neodymium cuprate (Nd2CuO4) (I4/mmm)
functional: PBEsol+DMFT
largest lasting moment of a d shell in the paramagnet: 0.172 μB
largest instantaneous moment of a d shell: 0.764 μB
mass enhancement of the quasiparticles: 1.672

V4N (Pm-3m)
functional: PBEsol
volume: 11.7 Å³ per atom

BeHg4Se2Te3 (R3m)
functional: MACE-MPA-0 (machine-learned potential)
volume: 31.7 Å³ per atom

RuCoGe2Si2 (R-3m)
functional: SevenNet-l3i5 (machine-learned potential)
shear modulus (Hill average): 22.52 GPa
Young's modulus (Hill average): 64.18 GPa
elastic constant C11: 157.0 GPa
elastic constant C12: 121.6 GPa
elastic constant C13: 132.5 GPa
elastic constant C33: 220.1 GPa

Y2Ti6N (P-3m1), at 3 GPa
functional: mTASK
density of states within about 0.2 eV of the Fermi level: 0.793 states/eV per atom

Al3CuCo2 (P3m1)
functional: v2-sregTM
magnetic moment: 0.54 μB per atom

LiPt2La3Mg3 (P-62m)
functional: SCAN
density of states within about 0.2 eV of the Fermi level: 0.706 states/eV per atom

Sn2CuTe3 (Immm), under uniaxial strain of +3.6% in the [100] direction
functional: r²SCAN
longest distance from Sn to its first shell of neighbours: 3.141 Å
mean transverse strain: -1.155 %

Cs2TlCl5 (I4mm), +0.75% uniaxial strain along [110]
functional: WC
hole mass (harmonic mean over directions): 2.490 m_e

CoNaCl3 (Cmc2_1)
functional: rev-vdW-DF2
volume: 24.0 Å³ per atom

Ni5Pt3 (P4/mmm)
functional: WC
magnetic moment: 0.52 μB per atom

TaZrN2 (Pmma)
functional: WC
theoretical band gap: 0.00 eV